Computed values

Task: estimate the DFT-LDA result for Co2AlPb2 in P-3m1.
Answer: lattice parameter a 3.993 Å and length of lattice vector c 6.611 Å

Q: What does GGA-PBEsol give for monoclinic GeSi3O8 in C2?
A: The lattice parameter a is 7.114 Å, the lattice parameter b is 7.108 Å, the length of lattice vector c is 7.008 Å, the density is 2.670 g/cm3, the mean nearest-neighbour distance is 1.633 Å and the average nearest-neighbor distance around Ge (CN = 4) is 1.742 Å.

Q: What does GGA-PBE give for orthorhombic TaW in Imma?
A: The lattice parameter a is 3.234 Å, the lattice parameter b is 4.562 Å, the length of lattice vector c is 9.266 Å, the density is 17.73 g/cm3, the mean nearest-neighbour distance is 2.773 Å and the separation of the closest pair of atoms is 2.748 Å.

Q: What does GGA-PBEsol give for the point defect Tl_Ba in cubic BaSnO3 in Pm-3m (1 in 8)?
A: The lattice parameter a is 4.127 Å, the mean dopant-site bond length (CN = 12) is 2.917 Å and the change in average atomic volume is -0.588 %.